First-principles data

CaMgIn4S8 in R3m, at 300 K | r²SCAN | 50% thermal conductivity accumulation frequency: 29 cm-1 | 90% thermal conductivity accumulation frequency: 105 cm-1
Mg3AsN in P4/mbm | r²SCAN (remark: without LO-TO splitting) | top zone-centre optical mode: 553 cm-1
RhAsSe in P213, at 600 K | r²SCAN | median mean free path of heat-carrying phonons: 32 nm | thermal-conductivity-weighted median phonon group velocity: 2.8 km/s | median relaxation time of heat-carrying phonons: 12 ps
monoclinic Ca2 Mg1 Sn3 Te6 in #12 | r2SCAN+rVV10 | one-dimensional rms displacement of Ca atoms at 0 K: 0.055 Å | one-dimensional rms displacement of Mg atoms at 0 K: 0.074 Å | one-dimensional rms displacement of Sn atoms at 0 K: 0.047 Å | one-dimensional rms displacement of Te atoms at 0 K: 0.042 Å